Crystal; Space group; Method; Result
LiFe(SeO4)2; C2/m, #12; r2SCAN+U; "band gap pressure coefficient -47.5 meV/GPa; calculated derivative of the band gap with respect to ln V 1.43 eV; calculated slope of the minimum direct gap vs. ln(V/V0) 1.45 eV; relative change in magnetic moment per unit volumetric strain, (dM/M)/(dV/V) 0.00; incompressibility K 30.0 GPa"
BaCm2Si2S8; Cc, #9; r²SCAN; "mean net atomic charge of Ba from Bader analysis 1.54 e; Bader partial charge averaged over Cm sites 1.93 e; mean net atomic charge of Si from Bader analysis 2.70 e; mean net atomic charge of S from Bader analysis -1.35 e"
Sc12Co6In; Im-3, #204; r²SCAN; number of interstitial electrons per formula unit 1.09
BaCu2F6; C2/m; r2SCAN+U; "E above hull 38 meV per atom; density 4.48 g/cm³"
SbBO3; Cc, #9; r2SCAN+rVV10 shifted to the HSE06 gap; "direct absorption edge (α = 1 μm⁻¹) 4.97 eV; calculated onset energy in excess of the band gap Eg 0.22 eV; direct absorption edge (α = 10 μm⁻¹) 5.16 eV; α_dir(589 nm) 0.00 per μm; photovoltaic efficiency limit of a 0.5 μm film from direct optical transitions 0.0 %"
RbPdHCl6; P-1, #2; r2SCAN+rVV10; "hole mass 29° off [110] 1.2 m₀; effective hole mass along the crystallographic c axis 1.9 m₀"
Rb2ZnNiF6; Fm-3m; r2SCAN+U; "mean atoms-in-molecules (AIM) basin volume for Rb 21.2 Å3; mean atoms-in-molecules (AIM) basin volume for Zn 8.5 Å3; mean atoms-in-molecules (AIM) basin volume for Ni 8.8 Å3; mean atoms-in-molecules (AIM) basin volume for F 12.9 Å3"
Ti2SbS6; C2/m; r2SCAN+rVV10; elastic stiffness C46 25.4 GPa